First-principles data

MoOF4 adsorbed on CO-precovered Mo(110) with 10.7 CO per nm², supercell area of 1.12 nm² by RPBE//rev-vdW-DF2 (remark: a rough estimate, and no saddle; the path's top lies elsewhere) → E_pen through the adlayer (relative to the gas phase) 2.93 eV
SiH3Cl adsorbed on Si-terminated NbSi2(10-12) precovered with 6.5 Br per nm², 1.53 nm² cell by optB88-vdW//rev-vdW-DF2 (remark: a rough estimate, and no saddle; the path's top lies elsewhere) → E_pen through the adlayer (relative to the gas phase) 0.53 eV
Si2H6/Si-terminated Mo3Si(110) with an Br precoverage of 7.4 nm⁻², supercell area of 1.35 nm² by r2SCAN+rVV10//rev-vdW-DF2 (remark: a rough estimate, and no saddle; the path's top lies elsewhere) → E_pen through the adlayer (relative to the gas phase) 0.62 eV
TiBr4 on the CH3-modified Al3Ti(110) slab (aluminum termination, initial CH3 surface density 7.1 per nm²), supercell area of 1.4 nm² by optB88-vdW//rev-vdW-DF2 (remark: the layer has a lower arrangement that the search missed; the search may have missed a lower arrangement of the layer; the layer is metastable; a rough estimate, and no saddle) → E_pen through the adlayer (relative to the gas phase) 1.14 eV
Al(CH3)3 adsorbed on CH3-precovered Rh(111) with 7.0 CH3 per nm², supercell area of 1.01 nm² by RPBE//rev-vdW-DF2 (remark: a rough estimate, and no saddle; the path's top lies elsewhere) → E_pen through the adlayer (relative to the gas phase) 1.67 eV
AlI3(ads) on θ-CuAl2(001) (Al-term., 8.2 Cl/nm² preadsorbed), supercell area of 1.46 nm² by optB88-vdW//rev-vdW-DF2 (remark: a rough estimate, and no saddle) → E_pen through the adlayer (relative to the gas phase) 0.02 eV